{"compound": "InGaZnO₄", "space_group": "P2/m, monoclinic", "system": "tungsten-on-indium substitution (W_In), ordered cation sublattice, most stable configuration taken separately for each charge state", "method": "DD-r2SCAN", "remark": "the supercell may bias an open shell's anisotropy; not checked against measurements", "biaxial strain coefficient of the formation energy ((001) plane, tensile strain positive) in charge state +2, Fermi energy at the valence-band maximum [meV/%]": 186, "strain sensitivity of the charged-state formation energy at the VBM, q = +2, uniaxial tensile stress along [100], signed per unit tensile strain [meV/%]": 33}
{"compound": "α-Al₂O₃", "space_group": "R-3c, rhombohedral", "system": "chromium-on-aluminum substitution (Cr_Al), global-minimum configuration found for each charge state", "method": "hybrid DFT (HSE06)", "remark": "the supercell may bias an open shell's anisotropy; not checked against measurements", "slope of the defect formation energy versus biaxial strain in the (001) plane (tensile positive) for charge state 0 [meV/%]": -82, "strain derivative of the defect formation energy under uniaxial tension along [100], charge state 0 [meV/%]": -29}
{"compound": "bixbyite In₂O₃", "space_group": "Ia-3, cubic", "system": "silicon-oxygen pair (Si_In–Oᵢ), global-minimum configuration found for each charge state", "method": "hybrid DFT (HSE06)", "remark": "the supercell may bias an open shell's anisotropy; not checked against measurements", "biaxial strain coefficient of the defect formation energy ((001) plane, tensile positive), lowest value over all orientations, charge state +2, Fermi energy at the valence-band edge [meV/%]": -2, "upper bound over defect orientations of the formation energy change per unit tensile biaxial strain in the (001) plane, charge +2, Fermi level at VBM [meV/%]": 65, "strain derivative of the defect formation energy for uniaxial stress along [110] (tensile strain positive), charge state +2, E_F at the VBM, minimum over defect orientations [meV/%]": -88, "formation energy change per unit tensile strain under [110] uniaxial stress, highest value over orientations, q = +2, E_F at the valence band maximum [meV/%]": 98}
{"compound": "monoclinic HfO₂", "space_group": "P2₁/c, monoclinic", "system": "tellurium-on-oxygen substitution (Te_O), global-minimum configuration found for each charge state", "method": "DFT (r2SCAN)", "remark": "the supercell may bias an open shell's anisotropy; not checked against measurements", "biaxial strain coefficient of the formation energy ((001) plane, tensile strain positive) in charge state -1, Fermi energy at the valence-band maximum [meV/%]": -487, "strain sensitivity of the charged-state formation energy at the VBM, q = -1, uniaxial tensile stress along [100], signed per unit tensile strain [meV/%]": -134}
{"compound": "beta-Ga2O3", "space_group": "C2/m", "system": "C on O's site next to Si on Ga's site, in its lowest form at each charge", "method": "DFT (r2SCAN)", "remark": "the supercell may bias an open shell's anisotropy; not checked against measurements", "slope of the defect formation energy versus biaxial strain in the (001) plane (tensile positive) for charge state 0 [meV/%]": -67, "strain derivative of the defect formation energy under uniaxial tension along [100], charge state 0 [meV/%]": -9}
{"compound": "β-Si3N4", "space_group": "P63/m", "system": "interstitial N, in its lowest form at each charge", "method": "hybrid DFT (HSE06)", "remark": "the supercell may bias an open shell's anisotropy; not checked against measurements", "slope of the defect formation energy versus biaxial strain in the (001) plane (tensile positive) for charge state 0 [meV/%]": -422, "strain sensitivity of the defect formation energy under [100] uniaxial tensile stress, signed minimum over orientations (q = 0) [meV/%]": -201, "strain derivative of the defect formation energy for uniaxial stress along [100] (tensile strain positive), charge state 0, maximum over defect orientations [meV/%]": -21}
{"compound": "low quartz (SiO₂)", "system": "chromium-on-silicon substitution (Cr_Si), global-minimum configuration found for each charge state", "method": "DFT (r2SCAN)", "remark": "the supercell may bias an open shell's anisotropy; not checked against measurements", "slope of the defect formation energy versus biaxial strain in the (001) plane (tensile positive) for charge state 0 [meV/%]": -22, "strain sensitivity of the defect formation energy under [100] uniaxial tensile stress, signed minimum over orientations (q = 0) [meV/%]": -14, "strain derivative of the defect formation energy for uniaxial stress along [100] (tensile strain positive), charge state 0, maximum over defect orientations [meV/%]": 0}